First-principles data

HSE06@PBE run on GeSi3O8 (Cmmm), (100) surface, 9.1 Å film finished: EA = 4.32 eV